Computed values

B2 iron monosilicide, iron-site molybdenum, on 1 of 16 sublattice sites by DFT (r2SCAN) => substitution energy E_sub 1.33 eV
Ti2CoNi3Al10 in Amm2 by DFT (r2SCAN) => density 4.583 g/cc, average nearest-neighbor distance 2.488 angstrom, unit-cell parameter a 5.515 angstrom, b-axis lattice constant 5.513 angstrom, unit cell dimension c 14.31 angstrom, average distance between Ni and its 12 nearest neighbours 2.575 angstrom
Sb6S4Se2Te3 in Cm, sheet, 1 layer by r2SCAN+rVV10 (remark: doubtful) => electron affinity 4.36 eV
orthorhombic ruthenium diboride by EV93 => N(E) within ~0.4 eV of E_F 0.250 states/eV per atom
RhPt4Al5 in P4/m, (101) surface, 8.5 Å film by HISS => calculated band gap 0.00 eV
ordered Mg0.5Hg0.25Zn0.25S in I-42m by DFT (PBEsol) => Debye temperature derived from elastic moduli 265.2 K
W4AlSe8 in F-43m, (001) surface, 15.2 Å film by HSE03 => calculated band gap 0.00 eV
Cs4HF2Br in Pmmm by hybrid DFT (HSE06) => density 3.846 g/cc, average nearest-neighbor distance 3.138 angstrom, unit-cell parameter a 4.520 angstrom, b-axis lattice constant 6.708 angstrom, unit cell dimension c 9.262 angstrom, average distance between H and its 6 nearest neighbours 3.126 angstrom
Y2MnSe4 in I4_1/amd, selenium-site sulfur, on 1 of 16 sublattice sites by AM05 => calculated widest gap in the density of states around E_F 0.702 eV, calculated HOMO-LUMO energy gap ΔE_HL 0.702 eV
PdCo2RhO6 in R3 by hybrid DFT (HSE06) => net magnetic moment μ 0.30 μB/atom
stibnite antimony(III) sulfide, 2D form, 1 layer thick by rev-vdW-DF2 => ionization potential (IP) 5.61 eV
Ag3In4Sn in P3m1, neutral Sn-on-Ag antisite (site 1 of 3), 32-atom cell by r2SCAN+SOC => N(E) within ~0.4 eV of E_F 0.389 states/eV per atom
silver indium ditelluride in I-42d, indium-site aluminum, x_Al = 25% by SCAN0 => calculated widest gap in the density of states around E_F 1.990 eV, calculated HOMO-LUMO energy gap ΔE_HL 1.990 eV; vs experiment: undoped AgInTe2 (chalcopyrite, I-42d): band gap = 0.96 eV
YMoN3 in Ama2 by DFT (r2SCAN) => orientationally averaged effective hole mass (harmonic average) 0.832 m_0
FeCo5Ga6 in C2/m, gallium-site silicon (next to 6 Co and 2 Fe), on 1 of 12 sublattice sites by DFT (r2SCAN) => N(E) within ~0.4 eV of E_F 0.472 states/eV per atom
YCuSi(11-20) in P6_3/mmc, film 4.1 angstroms in thickness by r2SCAN+D3(BJ)-ATM => electron affinity 3.55 eV